Simulation summary

At the DFT (PBEsol) level, MgGaAlSe3Te in P1, triclinic shows an effective mass of electrons of 0.20 mₑ. According to DFT (r2SCAN), Ir3CuAl4 in P4/mmm, tetragonal has an E_f of -0.84 eV/atom. According to r²SCAN+SOC, RbBeI3 in C2/m (remark: doubtful: it includes the strain energy of another functional's geometry) has an E_f of -1.24 eV/atom. According to DFT (r2SCAN), Te-site Cl (Cl(Te)) (next to 4 Hg) in HgZnTe2 in P3m1, trigonal (1 out of 16) has a ΔE_sub of 0.15 eV.